Computed values

| Compound | Space group | Functional | Result |
|---|---|---|---|
| Rh2ZnIn | P4/mmm | r2SCAN | shortest Rh–In distance 2.69 Å; shortest Rh–Zn distance 2.69 Å |
| LiAg2LaCl6 | R3 | r2SCAN+rVV10 | shortest Li–Cl distance 2.54 Å; shortest Ag–Cl distance 2.64 Å; shortest La–Cl distance 2.77 Å |
| MoAgZn2 | P4/mmm | r2SCAN | optical reflectivity R at 450 nm 55 %; optical reflectivity R at 550 nm 56 %; optical reflectivity R at 633 nm 56 %; optical reflectivity R at 650 nm 56 % |
| LaScIn | P4/nmm | r2SCAN | ε2 at 3 eV excluding the intraband (Drude) term 9.2; ε2 at 5 eV excluding the intraband (Drude) term 5.4 |